Computed values

compound  space group  system  theory  result
ZrTa2C3  Immm  neutral B_i defect, 30 atoms per supercell  r2SCAN meta-GGA  N(E) within ~0.4 eV of EF 0.249 states/eV per atom
Mo10Si5P  I422  As_Si defect (next to 8 Mo and 2 P), site fraction 1/15  r2SCAN meta-GGA  N(E) within ~0.4 eV of EF 0.686 states/eV per atom
Ti2Ni3Si4  P21/c  Hf_Ti defect, site fraction 1/8  r²SCAN+SOC  N(E) within ~0.4 eV of EF 0.428 states/eV per atom
Ca2Pd4CuAs3  P-4m2  neutral Ca-on-Pd antisite (site 2 of 3), 30-atom cell  HISS  N(E) within ~0.4 eV of EF 0.273 states/eV per atom
PdCuAl2  P4/mmm  neutral Pd vacancy, 32-atom cell  optB88-vdW  N(E) within ~0.4 eV of EF 0.220 states/eV per atom
Na6CdGe2  C2/m  neutral V_Cd defect, 36 atoms per supercell  GGA-PBEsol  N(E) within ~0.4 eV of EF 0.333 states/eV per atom
LaMn2Al2C  P4/mmm  neutral V_Al defect, 24 atoms per supercell  GGA-PBEsol  N(E) within ~0.4 eV of EF 0.687 states/eV per atom; DOS spin polarization near EF -24.15 %; M_tot per cell 8.142 μB; maximum atom-resolved spin moment 1.260 μB
PtNi6AgAl8  Cmmm  neutral Ag-on-Ni antisite (site 3 of 3), 32-atom cell  HSE06 hybrid DFT  N(E) within ~0.4 eV of EF 0.255 states/eV per atom
La2PtAs2  P63/mmc  P_As defect (6-fold site), site fraction 1/12  r²SCAN+D3(BJ)  N(E) within ~0.4 eV of EF 0.219 states/eV per atom
SrPd2GaSi  P4/nmm  -  r²SCAN+rVV10+SOC  N(E) within ~0.4 eV of EF 0.524 states/eV per atom
K2ScRuO6  Fm-3m  -  HISS  N(E) within ~0.4 eV of EF 0.335 states/eV per atom
TaMoSe4  Pmma  P_Se defect (next to 2 Mo and 1 Ta), site fraction 1/16  r²SCAN+D3(BJ)  N(E) within ~0.4 eV of EF 0.486 states/eV per atom
merenskyite (PdTe2)  -  -  TM  N(E) within ~0.4 eV of EF 0.433 states/eV per atom
PdSn2  Fm-3m  neutral O interstitial, 24-atom cell  vdW-DF3-opt1  N(E) within ~0.4 eV of EF 0.390 states/eV per atom
YPtP  P-6m2  -  GGA-PBEsol  N(E) within ~0.4 eV of EF 0.389 states/eV per atom
Ta5Si3  Fmmm  -  HSE12s  N(E) within ~0.4 eV of EF 0.292 states/eV per atom